When Ag2GeTe3 (phase not stated) is measured, the band gap is 0.25 eV (thermal gap, transport). HISS predicts that Ag$_{2}$GeTe$_{3}$ (Imm2) has a theoretical band gap of 0.00 eV.

r²SCAN predicts that Zr$_{3}$NiIn$_{2}$ (P$\bar{3}$m1) has a theoretical band gap of 0.00 eV.

In experiments on TiIr (phase not stated), the band gap is 0 eV (a metal, no gap). HISS predicts that TiIr (Cmmm) has a theoretical band gap of 0.00 eV.

When FePd3 (Pm-3m) is measured, the band gap is 0 eV (a metal, no gap). PBEsol+SOC gives FePd$_{3}$ (R$\bar{3}$m) a theoretical band gap of 0.00 eV.